Calculated properties

Within r2SCAN shifted to the HSE06 gap, NaCaLaH6 (P3) is found to have an ordinary-ray index of refraction at a wavelength of 589 nm of 2.07 and a real part of the refractive index for E ∥ c at 589 nm of 2.08. Within r2SCAN shifted to the HSE06 gap, magnesium platinum hydride (Mg3PtH6) (Cmc21) is found to have an a-axis refractive index at 589 nm of 3.52, a real part of the refractive index for E ∥ b at 589 nm of 3.20 and a real part of the refractive index for E ∥ c at 589 nm of 3.18. ScNpO4(OH)2 (P-1) was studied in r2SCAN shifted to the HSE06 gap, where its real part of the refractive index at 589 nm with the electric field 56° off the b axis equals 1.88, its index of refraction at 23° to the a-axis for a wavelength of 589 nm equals 2.20 and its n (λ = 589 nm, E at 13° to c) equals 2.22. CsNa2Bi (Pmmn) was studied in r2SCAN+rVV10 shifted to the HSE06 gap, where its a-axis refractive index at 589 nm equals 3.74, its real part of the refractive index for E ∥ b at 589 nm equals 3.35 and its real part of the refractive index for E ∥ c at 589 nm equals 3.55. rubidium dysprosium thulium oxide (Rb3Dy2TmO6) (C2/m) was studied in r2SCAN shifted to the HSE06 gap, where its refractive index at 589 nm normal to the ab plane equals 1.81, its a-axis refractive index at 589 nm equals 1.88 and its real part of the refractive index for E ∥ b at 589 nm equals 1.88. Within r2SCAN+rVV10 shifted to the HSE06 gap, NaAs2S3 (Cm) is found to have a real part of the refractive index for E ∥ b at 589 nm of 2.39, an a-axis refractive index at 589 nm of 2.51 and a real part of the refractive index for E ∥ c at 589 nm of 2.91. Within r2SCAN shifted to the HSE06 gap, Na2HPO4 (P21) is found to have a n (λ = 589 nm, E at 27° to c) of 1.50, a real part of the refractive index for E ∥ b at 589 nm of 1.51 and an index of refraction at 53° to the a-axis for a wavelength of 589 nm of 1.56. Experiment gives Na2HPO4 (nahpoite, P21/m) a refractive index of 1.505 (at 589 nm, greatest principal value). C7H7N13O7 (P-1) was studied in r2SCAN+rVV10 shifted to the HSE06 gap, where its index of refraction at 13° to the a-axis for a wavelength of 589 nm equals 1.56, its real part of the refractive index at 589 nm with the electric field 47° off the b axis equals 1.93 and its real part of the refractive index at 589 nm with the electric field 43° off the b axis equals 2.28. lithium lead bismuth chloride (LiPbBiCl6) (P-31c) was studied in r2SCAN shifted to the HSE06 gap+SOC, where its ordinary-ray index of refraction at a wavelength of 589 nm equals 2.23 and its real part of the refractive index for E ∥ c at 589 nm equals 2.21. Within r2SCAN+U shifted to the HSE06 gap, RbGdNiO3 (Cmcm) is found to have an a-axis refractive index at 589 nm of 1.91, a real part of the refractive index for E ∥ b at 589 nm of 1.79 and a real part of the refractive index for E ∥ c at 589 nm of 1.95. Within r2SCAN+U shifted to the HSE06 gap, barium cobalt tantalum oxide (Ba2CoTaO6) (I4/mmm) is found to have an ordinary-ray index of refraction at a wavelength of 589 nm of 2.29 and a real part of the refractive index for E ∥ c at 589 nm of 2.61. bismuth gallium aluminum selenide (BiGaAlSe4) (P4/nnc) was studied in r2SCAN+rVV10 shifted to the HSE06 gap, where its ordinary-ray index of refraction at a wavelength of 589 nm equals 3.14 and its real part of the refractive index for E ∥ c at 589 nm equals 2.96. Within r2SCAN+rVV10 shifted to the HSE06 gap, CaSnS2 (P21/m) is found to have a refractive index (589 nm, nearly ⊥ ab plane) of 3.19, an index of refraction at 4° to the a-axis for a wavelength of 589 nm of 3.57 and a real part of the refractive index for E ∥ b at 589 nm of 4.12. Within r2SCAN shifted to the HSE06 gap, K3La2YO6 (C2/m) is found to have a refractive index at 589 nm normal to the ab plane of 1.79, an a-axis refractive index at 589 nm of 1.88 and a real part of the refractive index for E ∥ b at 589 nm of 1.89. rubidium thulium zinc telluride (RbTmZnTe3) (Cmcm) was studied in r2SCAN+rVV10 shifted to the HSE06 gap, where its a-axis refractive index at 589 nm equals 2.93, its real part of the refractive index for E ∥ b at 589 nm equals 2.63 and its real part of the refractive index for E ∥ c at 589 nm equals 2.87. lanthanum magnesium iridium oxide (La5MgIr3O16) (P-1) was studied in r2SCAN shifted to the HSE06 gap, where its n (λ = 589 nm, E at 43° to c) equals 1.67, its real part of the refractive index at 589 nm with the electric field 44° off the b axis equals 2.25 and its index of refraction at 45° to the a-axis for a wavelength of 589 nm equals 2.28. Within r2SCAN+U shifted to the HSE06 gap, silver nickel rhodium fluoride (AgNiRhF6) (P42nm) is found to have an ordinary-ray index of refraction at a wavelength of 589 nm of 1.96 and a real part of the refractive index for E ∥ c at 589 nm of 1.89. Within r2SCAN+U+rVV10 shifted to the HSE06 gap, CrBr2 (C2/m) is found to have an index of refraction at 42° to the a-axis for a wavelength of 589 nm of 1.88, a n (λ = 589 nm, E at 46° to c) of 2.01 and a real part of the refractive index at 589 nm with the electric field 3° off the b axis of 2.06. silver hexafluoroantimonate(V) (AgSbF6) (P42/mcm) was studied in r2SCAN shifted to the HSE06 gap, where its ordinary-ray index of refraction at a wavelength of 589 nm equals 1.55 and its real part of the refractive index for E ∥ c at 589 nm equals 1.54. Within r2SCAN+rVV10 shifted to the HSE06 gap, thallium cadmium chloride (Tl2CdCl4) (Pbam) is found to have an a-axis refractive index at 589 nm of 2.11, a real part of the refractive index for E ∥ b at 589 nm of 2.07 and a real part of the refractive index for E ∥ c at 589 nm of 2.08. Hf2ON2 (P1) was studied in r2SCAN shifted to the HSE06 gap, where its index of refraction at 51° to the a-axis for a wavelength of 589 nm equals 2.57, its real part of the refractive index at 589 nm with the electric field 34° off the b axis equals 2.58 and its n (λ = 589 nm, E at 39° to c) equals 2.60. VBO4 (I-4) was studied in r2SCAN shifted to the HSE06 gap, where its ordinary-ray index of refraction at a wavelength of 589 nm equals 1.96 and its real part of the refractive index for E ∥ c at 589 nm equals 1.94. C11H20Cl3GaN2 (P-1) was studied in r2SCAN+rVV10 shifted to the HSE06 gap, where its n (λ = 589 nm, E at 6° to c) equals 1.62, its RI at 589 nm (almost normal to the bc plane) equals 1.71 and its real part of the refractive index at 589 nm with the electric field 11° off the b axis equals 1.73. LaAuS2 (Pbcm) was studied in r2SCAN shifted to the HSE06 gap, where its a-axis refractive index at 589 nm equals 3.06, its real part of the refractive index for E ∥ b at 589 nm equals 3.09 and its real part of the refractive index for E ∥ c at 589 nm equals 3.45.